monoclinic Ca2 Fe1 O6 Pt1 in C2/m, #12 by r²SCAN+U -> elastic constant (C44) 45.4 GPa, elastic constant (C55) 83.4 GPa, elastic constant (C66) 34.0 GPa, elastic constant (C15) -6.8 GPa, elastic constant (C25) -15.3 GPa, elastic constant (C35) -12.6 GPa
CuZnF5 in C2/c by r2SCAN -> elastic constant (C11) 178 GPa, elastic constant (C12) 28.7 GPa, elastic constant (C13) 71.7 GPa, elastic constant (C22) 143 GPa, elastic constant (C23) 48.3 GPa, elastic constant (C33) 154 GPa
rhombohedral Ba6 Mg7 in R-3m, #166 by r2SCAN -> elastic constant (C11) 27.1 GPa, elastic constant (C12) 11.2 GPa, elastic constant (C13) 9.4 GPa, elastic constant (C33) 33.0 GPa, elastic constant (C44) 7.6 GPa, elastic constant (C14) -0.3 GPa
triclinic C13H11BrN2O in P-1, #2 by r²SCAN+rVV10 -> elastic constant (C44) 4.3 GPa, elastic constant (C55) 3.5 GPa, elastic constant (C66) 7.2 GPa, elastic constant (C14) 0.5 GPa, elastic constant (C15) 1.1 GPa, elastic constant (C16) -0.4 GPa